Simulation summary

formula & case & functional & remark & result \\
\hline
aqueous cleavage of the Si-O bond of Si(C2H5)(OH)2-OSiH3 (a cluster model of a low-k film or a silane's monolayer) by H3PO4 & associative pathway, 3 additional explicit waters, etchant concentration 1 mol/L & r2SCAN-D4/SMD//B3LYP-D4 & this method missed its lab check; the change with temperature is unreliable & log10 k (Eyring, per bond, k in s⁻¹, 80 °C, 1 M etchant) -0.1; log10 k (Eyring, per bond, k in s⁻¹, 160 °C, 1 M etchant) 0.4 \\
aqueous oxidation of the Ge-Ge bond of GeH(GeH3)(SiH3)-GeH3 (a cluster model of SiGe) by peracetic acid & concerted oxidation with 3 additional explicit waters, etchant concentration 1 mol L⁻¹ & B3LYP-D4/C-PCM & this method missed its lab check; B3LYP-D4 and ωB97M-V disagree, so the saddle may be misplaced; ωB97M-V's barriers for Ge and SiGe are far above those from measured etch rates & increase in Gibbs energy at 25 °C across the pair of points setting the barrier in ωB97M-V 122.8 kJ mol⁻¹ \\